Calculated properties

## monoclinic BaFe2Al2O7 (C2/c, #15)
PBE+U results
unit-cell edge length a: 13.73 Å
cell length b: 9.494 Å
lattice parameter c: 5.769 Å
angle between the a and c axes of the conventional cell: 104.8 °